clean Pt(111), surface Pt atom (bonded to 9 Pt, and to Si of the adsorbate; 0.2 Å above the adsorbate-free surface's top heavy atom) beside the adsorbed product of the step SiHMe3 → SiMe3* + H*, adsorbed at an areal density of 0.94/nm²
functional: r2SCAN ΔSCF on r2SCAN+rVV10 geometries
remark: its lab check passed, but had no case like this; the program warned about the relaxation's electronic state; the product may have lower forms
core-level Pt 4f7/2 binding energy (from the Fermi level, calibrated to one measured line): 71.39 eV
core-level Pt 4f7/2 binding-energy shift (relative to the substrate's own line): 0.33 eV
initial-state part of the Pt 4f7/2 shift (relative to the substrate's own line): -0.17 eV
final-state (screening) part of the Pt 4f7/2 shift (relative to the substrate's own line): 0.50 eV